| compound | space group | case | functional | remark | result |
|---|---|---|---|---|---|
| 4H-SiC | P63mc | O on C's site next to Ti on Si's site, 4H polytype, charge -1, spin 1/2, on the hexagonal site of C and the quasi-cubic site of Si, about Cs symmetry, nucleus: Si with 4 C at 1.85 to 1.89 Å, 2.93 Å from the atom with the most spin, mean of 2 alike | PBEsol on HSE06 geometries | - | integrated spin magnetization in the atom's Voronoi volume 0.020 electrons |
| monoclinic hafnia | P21/c, monoclinic | pair made of a substitutional zirconium impurity at the hafnium site and a substitutional tantalum impurity at the hafnium site, charge -1, spin 1, about C1 symmetry, nucleus: Ta with 7 O at 2.10 to 2.26 Å, part of the defect and with the most spin | r2SCAN on HSE06 geometries | - | integrated spin magnetization in the atom's Voronoi volume 1.169 electrons |
| α-quartz SiO2 | P3221 | C on Si's site next to Hf on Si's site, charge +1, spin 1/2, about C1 symmetry, nucleus: Hf with 4 O at 1.89 to 2.04 Å, part of the defect, 2.94 Å from the atom with the most spin | r2SCAN on HSE06 geometries | - | integrated spin magnetization in the atom's Voronoi volume -0.002 electrons |
| hexagonal lanthana | P-3m1, trigonal | pair made of a vacant lanthanum site and a substitutional hafnium impurity at the lanthanum site, charge -1, spin 1/2, about C1 symmetry, nucleus: La with 7 O at 2.35 to 2.77 Å, 2.5 Å from the atom with the most spin | HSE | this charge is never the stable one; not fully relaxed | integrated spin magnetization in the atom's Voronoi volume 0.010 electrons; site-projected net spin of s character (PAW sphere) 0.001 electrons; Np↑ − Np↓ in the atom's PAW sphere 0.006 electrons; d contribution to the site's PAW-sphere spin magnetisation 0.001 electrons; Nf↑ − Nf↓ in the atom's PAW sphere 0.002 electrons |
| baddeleyite (zirconium dioxide) | - | pair made of a substitutional titanium impurity at the zirconium site and a substitutional fluorine impurity at the oxygen site, charge -1, spin 1, on the O site with 3 Zr at a mean 2.09 Å, about C1 symmetry, nucleus: Ti with 6 O at 2.14 to 2.29 Å and 1 F at 2.20 Å, part of the defect and with the most spin | PBEsol on HSE06 geometries | - | integrated spin magnetization in the atom's Voronoi volume 1.333 electrons |
| diamond cubic Si | Fd-3m | S on Si's site next to Te on Si's site, charge +1, spin 1/2, about Cs symmetry, nucleus: Si with 1 S at 2.29 Å and 3 Si at 2.33 to 2.36 Å, 3.97 Å from the atom with the most spin | DD-PBE0 on HSE06 geometries | probably depends on the cell's size; sensitive to the k-mesh | integrated spin magnetization in the atom's Voronoi volume 0.069 electrons |
| diamond-cubic germanium | Fd-3m, cubic | platinum substitutional, at the measured lattice, charge -1, spin 1/2, about Cs symmetry, nucleus: Ge with 1 Pt at 2.37 Å and 3 Ge at 2.40 to 2.49 Å, 2.37 Å from the atom with the most spin | PBEsol on HSE06 geometries | not a gapped ground state in this method; sensitive to the k-mesh | integrated spin magnetization in the atom's Voronoi volume 0.007 electrons |
| ordered Hf0.5Zr0.5O2 | Pc, monoclinic | pair made of a vacant oxygen site and a substitutional yttrium impurity at the hafnium site, polar orthorhombic phase, Hf and Zr in alternate (001) planes, charge 0, spin 1/2, on the O site with 2 Hf and 1 Zr at a mean 2.11 Å, about C1 symmetry, nucleus: O with 2 Hf at 2.08 to 2.34 Å and 2 Zr at 2.17 to 2.22 Å, 2.22 Å from the atom with the most spin | r2SCAN on HSE06 geometries | - | integrated spin magnetization in the atom's Voronoi volume 0.070 electrons |
| rutile GeO2 | P42/mnm | Ir on Ge's site, charge +1, spin 1, about D2h symmetry, nucleus: Ir with 6 O at 1.92 to 1.93 Å, part of the defect and with the most spin | r2SCAN on HSE06 geometries | - | integrated spin magnetization in the atom's Voronoi volume 1.073 electrons |
| cubic yttria | - | pair made of a substitutional hafnium impurity at the yttrium site and a substitutional calcium impurity at the yttrium site, charge -1, spin 1/2, on the Y site with 6 O at a mean 2.28 Å and the Y site with 6 O at a mean 2.28 Å, about C1 symmetry, nucleus: Hf with 6 O at 2.06 to 2.20 Å, part of the defect, 3.53 Å from the atom with the most spin | HSE | - | integrated spin magnetization in the atom's Voronoi volume 0.004 electrons; d contribution to the site's PAW-sphere spin magnetisation 0.003 electrons |
| zinc-blende gallium phosphide | - | substitutional manganese impurity at the gallium site, charge 0, spin 2, about C3v symmetry, nucleus: Ga with 4 P at 2.36 to 2.37 Å, 3.82 Å from the atom with the most spin, mean of 3 alike | r2SCAN on HSE06 geometries | - | integrated spin magnetization in the atom's Voronoi volume 0.004 electrons |
| monoclinic gallium(III) oxide | - | pair made of interstitial hydrogen and a substitutional lithium impurity at the gallium site, charge 0, spin 1/2, on the Ga site with 4 O at a mean 1.84 Å, about C1 symmetry, nucleus: Ga with 6 O at 1.92 to 2.08 Å, 2.0 Å from the atom with the most spin | DD-PBE0 on HSE06 geometries | - | integrated spin magnetization in the atom's Voronoi volume -0.006 electrons |
| zinc-blende InP | F-43m | Ge on P's site, charge 0, spin 1/2, about C1 symmetry, nucleus: In with 3 P at 2.56 to 2.57 Å and 1 Ge at 2.57 Å, 2.57 Å from the atom with the most spin | DD-PBE0 on HSE06 geometries | sensitive to the k-mesh | integrated spin magnetization in the atom's Voronoi volume 0.000 electrons |
| wurtzite AlN | P63mc | C on N's site next to Hf on Al's site, charge -1, spin 1/2, about Cs symmetry, nucleus: C with 3 Al at 1.90 to 1.91 Å and 1 Hf at 2.05 Å, part of the defect, 2.05 Å from the atom with the most spin | HSE | - | integrated spin magnetization in the atom's Voronoi volume 0.019 electrons; site-projected net spin of s character (PAW sphere) 0.001 electrons |
| carbon | Fd-3m, cubic | vanadium substitutional, charge -1, spin 1, about Td symmetry, nucleus: C with 3 C at 1.49 Å and 1 V at 1.82 Å, 1.82 Å from the atom with the most spin, mean of 4 alike | r2SCAN on HSE06 geometries | - | integrated spin magnetization in the atom's Voronoi volume 0.015 electrons |
| beta-silicon nitride | - | substitutional silver impurity at the silicon site, charge +1, spin 2, about Cs symmetry, nucleus: Si with 4 N at 1.71 to 1.74 Å, 4.14 Å from the atom with the most spin, mean of 2 alike | PBEsol on HSE06 geometries | the ground state is unsure | integrated spin magnetization in the atom's Voronoi volume 0.009 electrons |
| rutile SnO2 | P42/mnm | Bi on Sn's site, charge 0, spin 1/2, about D2h symmetry, nucleus: Sn with 6 O at 2.04 to 2.07 Å, 3.76 Å from the atom with the most spin, mean of 4 alike | HSE | - | integrated spin magnetization in the atom's Voronoi volume 0.003 electrons; site-projected net spin of s character (PAW sphere) 0.002 electrons; d contribution to the site's PAW-sphere spin magnetisation 0.001 electrons; Nf↑ − Nf↓ in the atom's PAW sphere 0.001 electrons |
| hexagonal gallium nitride | - | pair made of a substitutional magnesium impurity at the gallium site and a substitutional cadmium impurity at the gallium site, charge -1, spin 1/2, about Cs symmetry, nucleus: Cd with 4 N at 2.14 to 2.25 Å, part of the defect, 2.25 Å from the atom with the most spin | HSE | - | integrated spin magnetization in the atom's Voronoi volume 0.047 electrons; site-projected net spin of s character (PAW sphere) -0.014 electrons; Np↑ − Np↓ in the atom's PAW sphere 0.029 electrons; d contribution to the site's PAW-sphere spin magnetisation 0.040 electrons; Nf↑ − Nf↓ in the atom's PAW sphere 0.003 electrons |
| zinc-blende SiGe | F-43m | interstitial Mn, an ordered alloy, charge +1, spin 2, about C3v symmetry, nucleus: Ge with 4 Si at 2.40 to 2.46 Å and 1 Mn at 2.81 Å, 2.81 Å from the atom with the most spin, mean of 3 alike | DD-PBE0 on HSE06 geometries | - | integrated spin magnetization in the atom's Voronoi volume 0.033 electrons |
| alpha-aluminum oxide | R-3c, rhombohedral | pair made of a substitutional fluorine impurity at the oxygen site and a substitutional fluorine impurity at the oxygen site, charge -1, spin 1/2, about C1 symmetry, nucleus: F with 3 Al at 1.83 to 2.11 Å and 1 F at 2.06 Å, part of the defect, 3.01 Å from the atom with the most spin | PBEsol on HSE06 geometries | this charge is never the stable one | integrated spin magnetization in the atom's Voronoi volume 0.000 electrons |